DFT results

We ran r²SCAN+D3(BJ) on Sc3VO4Br4 (Fmm2) (at 3 GPa) and found that its volume is 18.3 Å³ per atom.

We ran LDA on Ba4AsSe2Cl (P2/m) and found that its electron effective mass is 0.34 electron masses.